Computed values

Task: estimate the r²SCAN+rVV10 result for w-Al0.75Sc0.25N with mutually compensating cation and nitrogen vacancies (2.08% and 2.08% of the respective sublattices) (no applied stress, one SQS realization with cell contents Al35Sc12N47).
Answer: longitudinal acoustic velocity along c (open circuit) 8.90 km/s

Q: What does HSE06 give for wurtzite AlN with substitutional Mg on 6.25% of cations, charge-compensated by N vacancies on 2.08% of the N sublattice (no applied stress, one SQS realization with cell contents Al45Mg3N47)?
A: The longitudinal acoustic velocity along c (open circuit) is 10.76 km/s.

Task: estimate the r2SCAN result for wurtzite GaN with In on 50% of the cation sites (stress-free, one quasi-random Ga24In24N48 cell) (remark: not checked against measurements).
Answer: longitudinal acoustic velocity along c (open circuit) 6.76 km/s

Q: What does r²SCAN+rVV10 give for wurtzite AlN with Ca on 12.5% of the cation sites and Si on 12.5% of the cation sites (stress-free, one quasi-random Al36Ca6Si6N48 cell)?
A: The longitudinal acoustic velocity along c (open circuit) is 10.25 km/s.

Q: What does PBEsol give for wurtzite GaN doped with 50% Sc on the cation sites ((0001)-oriented film at +3% biaxial strain, single Ga24Sc24N48 special quasirandom structure) (remark: not checked against measurements)?
A: The longitudinal acoustic velocity along c (open circuit) is 6.60 km/s.

Task: estimate the PBEsol result for wurtzite AlN with Li on 8.33% of the cation sites and Si on 16.7% of the cation sites (stress-free, one quasi-random Al36Si8Li4N48 cell).
Answer: longitudinal acoustic velocity along c (open circuit) 10.67 km/s

Q: What does r²SCAN+rVV10 give for wurtzite ZnO doped with 50% Be on the cation sites (no applied stress, one SQS realization with cell contents Zn24Be24O48) (remark: not checked against measurements)?
A: The longitudinal acoustic velocity along c (open circuit) is 7.67 km/s.

Task: estimate the HSE06 result for Mg-Si co-doped wurtzite AlN with 4.17% Mg and 4.17% Si on the cation sites (no applied stress, one SQS realization with cell contents Al44Mg2Si2N48).
Answer: longitudinal acoustic velocity along c (open circuit) 11.10 km/s

Task: estimate the r²SCAN+rVV10 result for wurtzite Al0.75Sc0.25N with In on 12.5% of the cation sites (stress-free, one quasi-random Al30Sc12In6N48 cell).
Answer: longitudinal acoustic velocity along c (open circuit) 8.45 km/s

Q: What does LDA give for wurtzite GaN doped with 8.33% Nd on the cation sites (no applied stress, one SQS realization with cell contents Ga44Nd4N48) (remark: not checked against measurements)?
A: The longitudinal acoustic velocity along c (open circuit) is 7.38 km/s.

Task: estimate the PBEsol result for Zn-Ta co-doped wurtzite AlN with 33.3% Zn and 16.7% Ta on the cation sites (no applied stress, one SQS realization with cell contents Al24Zn16Ta8N48) (remark: linear only in small strains).
Answer: longitudinal acoustic velocity along c (open circuit) 6.48 km/s

Task: estimate the r²SCAN+rVV10 result for wurtzite GaN with Sc on 8.33% of the cation sites ((0001) film at 0% biaxial strain, one quasi-random Ga44Sc4N48 cell) (remark: not checked against measurements).
Answer: longitudinal acoustic velocity along c (open circuit) 7.86 km/s

Q: What does LDA give for Li-Hf co-doped wurtzite AlN with 8.33% Li and 16.7% Hf on the cation sites (no applied stress, one SQS realization with cell contents Al36Hf8Li4N48)?
A: The longitudinal acoustic velocity along c (open circuit) is 7.53 km/s.

Task: estimate the LDA result for Zn-Hf co-doped wurtzite AlN with 8.33% Zn and 8.33% Hf on the cation sites ((0001)-oriented film at +2% biaxial strain, single Al40Zn4Hf4N48 special quasirandom structure) (remark: not checked against measurements).
Answer: longitudinal acoustic velocity along c (open circuit) 8.42 km/s

Q: What does r2SCAN give for Mg-Ti co-doped wurtzite AlN with 8.33% Mg and 8.33% Ti on the cation sites ((0001)-oriented film at -1% biaxial strain, single Al40Mg4Ti4N48 special quasirandom structure) (remark: not checked against measurements)?
A: The longitudinal acoustic velocity along c (open circuit) is 10.47 km/s.

Q: What does r2SCAN give for wurtzite Ga0.75Sc0.25N doped with 4.17% In on the cation sites (no applied stress, one SQS realization with cell contents Ga34Sc12In2N48) (remark: not checked against measurements)?
A: The longitudinal acoustic velocity along c (open circuit) is 7.24 km/s.

Q: What does LDA give for Mg-Ta co-doped wurtzite AlN with 16.7% Mg and 8.33% Ta on the cation sites ((0001)-oriented film at 0% biaxial strain, single Al36Mg8Ta4N48 special quasirandom structure) (remark: not checked against measurements)?
A: The longitudinal acoustic velocity along c (open circuit) is 8.71 km/s.

Task: estimate the r2SCAN result for wurtzite Al0.67Sc0.33N alloyed with Si at 2.08% of the metal sites and C at 2.08% of the non-metal sites (no applied stress, one SQS realization with cell contents Al31Sc16SiCN47).
Answer: longitudinal acoustic velocity along c (open circuit) 8.86 km/s

Task: estimate the PBEsol result for Mg-Zr co-doped wurtzite AlN with 8.33% Mg and 8.33% Zr on the cation sites ((0001)-oriented film at +1% biaxial strain, single Al40Mg4Zr4N48 special quasirandom structure) (remark: not checked against measurements).
Answer: longitudinal acoustic velocity along c (open circuit) 9.28 km/s

Q: What does r2SCAN give for wurtzite AlN doped with 8.33% Gd on the cation sites ((0001)-oriented film at 0% biaxial strain, single Al44Gd4N48 special quasirandom structure) (remark: not checked against measurements)?
A: The longitudinal acoustic velocity along c (open circuit) is 9.59 km/s.

Q: What does PBEsol give for wurtzite GaN doped with 16.7% Gd on the cation sites ((0001)-oriented film at -3% biaxial strain, single Ga40Gd8N48 special quasirandom structure) (remark: not checked against measurements)?
A: The longitudinal acoustic velocity along c (open circuit) is 6.89 km/s.

Task: estimate the r2SCAN result for Ca-Hf co-doped wurtzite GaN with 16.7% Ca and 16.7% Hf on the cation sites ((0001)-oriented film at -2% biaxial strain, single Ga32Ca8Hf8N48 special quasirandom structure) (remark: not checked against measurements).
Answer: longitudinal acoustic velocity along c (open circuit) 6.46 km/s

Q: What does PBEsol give for Ca-Ge co-doped wurtzite AlN with 16.7% Ca and 16.7% Ge on the cation sites (no applied stress, one SQS realization with cell contents Al32Ca8Ge8N48)?
A: The longitudinal acoustic velocity along c (open circuit) is 8.88 km/s.

Q: What does PBEsol give for gallium-doped wurtzite ZnO (8.33% of the cation sites) with 4.17% compensating cation vacancies (no applied stress, one SQS realization with cell contents Zn42Ga4O48) (remark: not checked against measurements; the gap is narrow, which makes responses unsure)?
A: The longitudinal acoustic velocity along c (open circuit) is 6.07 km/s.